DFT results

Q: What does r2SCAN+rVV10 give for Tl5PSe4Br2 in No. 38?
A: The 4p orbital population per Br atom (occupied states) is 5.4 and the barycentre of the filled part of the Br 4p band referenced to the valence band edge Ev is -2.37 eV.

Task: estimate the r2SCAN result for HfRh5As in No. 123.
Answer: mean atomic volume 15.2 Å^3/atom